The reaction [C3H8N]* + HfCl4 → Cl* + [C3H8N]HfCl3* at a full inhibitor layer of trimethylamine (bound by NMe3 → C3H8N* + ½ H2; 3.2 per nm²) on clean (0001) facet of Ru (1.57 nm² cell, gas at 10 Pa) was studied in transition-state theory on r2SCAN+rVV10 (remark: not checked against measurements; from a constrained structure, not a true saddle; the top may be a constrained point on the way into the layer; with estimated vibrations), where its log10 of the prefactor of the reaction from the adsorbed state in s⁻¹ (250 °C) equals 12.4.

Within RPBE//r2SCAN+rVV10, the reaction C2H5S2* → C2H4 + HS* + S* at a full inhibitor layer of 1,2-ethanedithiol (bound by ethanedithiol → C2H5S2* + ½ H2; 3.4 per nm²) on bare TiN(100) slab (1.78 nm² cell) (remark: r2SCAN+rVV10 missed its lab check on layers' densities and losses; a structure isn't fully relaxed; the reference surface relaxed to a lower form) is found to have an activation barrier of 1.67 eV.

Within r2SCAN+rVV10, the reaction O-H* + MoCp2H2 → O-MoH(C5H5)2* + H2 (MoCp2H2 = bis(cyclopentadienyl)dihydridomolybdenum) on amorphous Ta2O5 with 4.7 OH per nm² (1.27 nm² cell) (remark: a structure isn't fully relaxed; one patch of a glass that a learned potential made; the slab has a lower form) is found to have a length of the new Mo-O bond in the product of 2.11 Å.

Within transition-state theory on optB88-vdW//r2SCAN+rVV10, HfCl4 adsorbed on a full inhibitor layer of 1,2-ethanedithiol (bound by ethanedithiol → C2H5S2* + ½ H2; 6.1 per nm²) on clean (111) facet of Cu (1.48 nm² cell) (remark: not checked against measurements; with estimated vibrations) is found to have a Arrhenius activation energy of molecular desorption (250 °C) of 0.76 eV, a log10 of the rate constant of molecular desorption in s⁻¹ (150 °C) of 7.8, a log10 of the rate constant of molecular desorption in s⁻¹ (250 °C) of 9.6 and a log10 of the rate constant of molecular desorption in s⁻¹ (350 °C) of 10.7.

The reaction Hf(NMe2)4 → Hf(NMe2)3* + NMe2* (Hf(NMe2)4 = tetrakis(dimethylamido)hafnium) at a full inhibitor layer of butanethiol (bound by BuSH → C4H9S* + H*; 0.8 per nm²) on HfO$_{2}$ (amorphous, bare surface) (1.19 nm² cell, gas at 10 Pa) was studied in transition-state theory on ωB97M-V//r2SCAN+rVV10 (remark: not checked against measurements; an unconfirmed saddle; one patch of a glass that a learned potential made; with estimated vibrations), where its Arrhenius activation energy of the reaction from the adsorbed state (250 °C) equals 1.52 eV, its log10 of the rate constant of the reaction from the adsorbed state in s⁻¹ (250 °C) equals -1.5, its log10 of the reverse rate constant in s⁻¹ (250 °C) equals 8.0 and its log10 of the forward rate per site in s⁻¹, ignoring the reverse reaction (250 °C) equals -1.5.

Within transition-state theory on rev-vdW-DF2//r2SCAN+rVV10, Mo(C6H6)2 adsorbed on a full inhibitor layer of aniline (bound by aniline → C6H6N* + ½ H2; 2.7 per nm²), less one molecule per cell, on bare W(110) (1.48 nm² cell) (remark: not checked against measurements; a structure isn't fully relaxed; with estimated vibrations) is found to have a Arrhenius activation energy of molecular desorption (250 °C) of 1.07 eV, a log10 of the rate constant of molecular desorption in s⁻¹ (150 °C) of 4.7, a log10 of the rate constant of molecular desorption in s⁻¹ (250 °C) of 7.2 and a log10 of the rate constant of molecular desorption in s⁻¹ (350 °C) of 8.9.

Within transition-state theory on HSE06-D3(BJ)//r2SCAN+rVV10, the reaction MoCl5 → MoCl4* + Cl* on Al$_{2}$O$_{3}$ (amorphous, 7.2 surface F per nm²) (1.11 nm² cell, gas at 10 Pa) (remark: r2SCAN+rVV10 missed its lab check on sticking probabilities; includes a rearrangement of the surface; one patch of a glass that a learned potential made; the adsorbed molecule has a nearly broken bond; the saddle may be that of another motion; the slab has a lower form; with estimated vibrations) is found to have a log10 of the rate constant of the reaction from the adsorbed state in s⁻¹ (250 °C) of -0.6.

Within transition-state theory on rev-vdW-DF2//r2SCAN+rVV10, the reaction O-H* + SiH2I2 → O-SiHI2* + H2 at a full inhibitor layer of (dimethylamino)trimethylsilane (bound by SiMe3(NMe2) + H* → SiC3H9* + C2H7N; 2.8 per nm²), less one molecule per cell, on a-SiO$_{2}$ slab with 4.1 surface OH per nm² (1.45 nm² cell, gas at 10 Pa) (remark: not checked against measurements; a higher saddle may lie on the way; an unconfirmed saddle; one patch of a glass that a learned potential made; the slab has a lower form; with estimated vibrations) is found to have a log10 of the net rate per site in s⁻¹, ignoring competing reactions (250 °C) of -14.6, a log10 of the net rate per site in s⁻¹, ignoring competing reactions (400 °C) of -11.6 and a log10 of the net rate per site in s⁻¹, ignoring competing reactions (550 °C) of -9.6.

Within optB88-vdW//r2SCAN+rVV10, the reaction [C4H9O3P]H* + Ru(EtCp)2 → [C4H9O3P]Ru(EtCp)* + EtCpH (Ru(EtCp)2 = bis(ethylcyclopentadienyl)ruthenium) at a full inhibitor layer of butylphosphonic acid (bound by BuPO3H2 + OH* → PC4H10O3* + H2O; 3.4 per nm²), less one molecule per cell, on amorphous MoO3 with 4.1 OH per nm² (a model of molybdenum's native oxide) (1.46 nm² cell) (remark: not checked against measurements; may be too low, as electrons probably enter the slab's coarsely sampled conduction band; one patch of a glass that a learned potential made; the reference layer relaxed to a lower form) is found to have a reaction energy (from the separated reactants to the adsorbed products) of -0.37 eV and a reaction energy (from the separated reactants to the separated products) of 1.47 eV.

Within transition-state theory on rev-vdW-DF2//r2SCAN+rVV10, H2O adsorbed on a full inhibitor layer of pyridine (bound by pyridine → C5H4N* + H*; 3.8 per nm²) on clean (001) surface of C54-TiSi$_{2}$ (1.57 nm² cell, gas at 10 Pa) (remark: r2SCAN+rVV10 missed its lab check on layers' densities and losses; the slab has a lower form) is found to have a log10 of the equilibrium fractional coverage by the intact molecule, ignoring reactions (250 °C) of -8.7.

The reaction MoO2Cl2 → MoO2Cl* + Cl* at a full inhibitor layer of butanethiol (bound by BuSH → C4H9S* + ½ H2; 5.0 per nm²) on Mo(110), with half a layer of O in threefold hollows (2×1) (1.82 nm² cell) was studied in optB88-vdW//r2SCAN+rVV10 (remark: not checked against measurements; from a constrained structure, not a true saddle; the inhibitors move aside, over an unknown barrier; the top may be a constrained point on the way into the layer), where its transition-state energy (relative to the separated reactants) equals 0.35 eV and its shift of the transition-state energy by the inhibitor (inhibited less uninhibited surface, each at its best site) equals 2.09 eV.

Within transition-state theory on optB88-vdW//r2SCAN+rVV10, the reaction HfCl4 → HfCl3* + Cl* at a full inhibitor layer of pyridine (bound by pyridine → C5H4N* + ½ H2; 5.2 per nm²) on bare c-TaN(100) (distorted) (1.54 nm² cell, gas at 10 Pa) (remark: not checked against measurements; from a constrained structure, not a true saddle; its electronic state is in doubt; the ideal slab's distortion is peculiar to this cell; the reference layer relaxed to a lower form; the top may be a constrained point on the way into the layer; with estimated vibrations) is found to have a Arrhenius activation energy of the reaction from the adsorbed state (250 °C) of 2.51 eV, a log10 of the rate constant of the reaction from the adsorbed state in s⁻¹ (250 °C) of -12.6 and a log10 of the forward rate per site in s⁻¹, ignoring the reverse reaction (250 °C) of -21.3.

The reaction Ru(tmm)(CO)3 → Ru(tmm)(CO)2* + CO* (with further changes of bonds; Ru(tmm)(CO)3 = tricarbonyl(trimethylenemethane)ruthenium) on clean CoSi$_{2}$(111) whose top three atomic planes are Si, Co and Si, in that order (1.10 nm² cell, gas at 10 Pa) was studied in transition-state theory on optB88-vdW//r2SCAN+rVV10 (remark: r2SCAN+rVV10 missed its lab check on sticking probabilities; a higher saddle may lie on the way; a lower path may exist; a lower, reacted state exists; includes a rearrangement of the surface; other bonds change too; the adsorbed molecule has a nearly broken bond; the product can fall back, so it assumes a further step that takes 1 s), where its log10 of the net rate per site in s⁻¹, ignoring competing reactions (150 °C) equals 0.8, its log10 of the net rate per site in s⁻¹, ignoring competing reactions (250 °C) equals 0.7, its log10 of the net rate per site in s⁻¹, ignoring competing reactions (350 °C) equals 0.7 and its log10 of the net rate per site in s⁻¹, ignoring competing reactions (450 °C) equals 0.3.

Within transition-state theory on ωB97M-V//r2SCAN+rVV10, the reaction [C2H5S2]* + Ru(tmm)(CO)3 → [C2H5S2]Ru(tmm)(CO)2* + CO (Ru(tmm)(CO)3 = tricarbonyl(trimethylenemethane)ruthenium) at a full inhibitor layer of 1,2-ethanedithiol (bound by ethanedithiol + NH2* → C2H5S2* + NH3; 3.4 per nm²), less one molecule per cell, on a-Si$_{3}$N$_{4}$ with 4.3 NH$_{2}$/nm² and 4.3 NH/nm² (1.16 nm² cell, gas at 10 Pa) (remark: not checked against measurements; an unconfirmed saddle; its edge-sharing tetrahedra may be unusually reactive; one patch of a glass that a learned potential made; the reference layer relaxed to a lower form; the slab has a lower form; with estimated vibrations) is found to have a log10 of the reverse rate constant in s⁻¹ (250 °C) of 3.0 and a log10 of the reaction probability per collision (250 °C) of -15.1.

Within r2SCAN+rVV10, the reaction Ru(chd)(CO)3 → RuC9H8O3* (in which its C bonds to the surface's O; Ru(chd)(CO)3 = tricarbonyl(1,3-cyclohexadiene)ruthenium) on disordered RuO2 layer on Ru(0001), with 3.8 OH per nm² (a model of ruthenium's native oxide) (1.57 nm² cell) (remark: one patch of a glass that a learned potential made) is found to have a length of the new C-O bond in the product of 1.41 Å.

The reaction Mo(C6H6)2 → Mo(C6H6)* + C6H6 on amorphous TiO2 with 4.1 OH per nm² (1.46 nm² cell, gas at 10 Pa) was studied in transition-state theory on HSE06-D3(BJ)//r2SCAN+rVV10 (remark: r2SCAN+rVV10 missed its lab check on sticking probabilities; a lower path may exist; a spin crossing wasn't calculated; a structure isn't fully relaxed; an electron probably moves on adsorption; its electronic state is in doubt; one patch of a glass that a learned potential made; the adsorbed molecule is an ion; the saddle covers only part of the step; the saddle may be that of another motion), where its log10 of the net rate per site in s⁻¹, ignoring competing reactions (150 °C) equals 2.6, its log10 of the net rate per site in s⁻¹, ignoring competing reactions (250 °C) equals 3.2, its log10 of the net rate per site in s⁻¹, ignoring competing reactions (350 °C) equals 2.8 and its log10 of the net rate per site in s⁻¹, ignoring competing reactions (450 °C) equals 2.5.

Dicarbonyl(cyclopentadienyl)cobalt adsorbed on a full inhibitor layer of butanethiol (bound by BuSH → C4H9S* + ½ H2; 6.1 per nm²), less one molecule per cell, on bare Co(0001) (1.47 nm² cell) was studied in optB88-vdW//r2SCAN+rVV10 (remark: not checked against measurements), where its molecular adsorption energy (negative if bound) equals -0.49 eV.